First-principles data

| Formula | Symmetry | Functional | Result |
|---|---|---|---|
| intermetallic Y<sub>6</sub>NiBi<sub>2</sub> | P-62m | r2SCAN+rVV10 | resistivity × MFP, worst axis 71.6 ×10⁻¹⁶ Ω m²; transport spin polarisation 65 % |
| intermetallic NiIrGa<sub>2</sub> | P4/mmm | r²SCAN | Ni 3d projected DOS at the Fermi level (states/eV per Ni atom) 0.45; Ir 5d projected DOS at the Fermi level (states/eV per Ir atom) 0.33; Ga 4s projected DOS at the Fermi level (states/eV per Ga atom) 0.060; Ga 4p projected DOS at the Fermi level (states/eV per Ga atom) 0.16 |
| thallium yttrium telluride (Tl<sub>5</sub>YTe<sub>4</sub>) | C2/m | r2SCAN+rVV10 | energy above the ground-state hull 46 meV/atom; cohesive energy (E<sub>coh</sub>) 3.27 eV/atom; density 7.83 g/cm^3; energy of formation including the spin-orbit interaction -0.609 eV/atom |
| Na4 Ni3 O10 Sb2 | C2/m | r2SCAN+U | mean net atomic charge of Na from Bader analysis 0.88 e; mean net atomic charge of Ni from Bader analysis 1.28 e; mean net atomic charge of Sb from Bader analysis 2.96 e; mean net atomic charge of O from Bader analysis -1.33 e |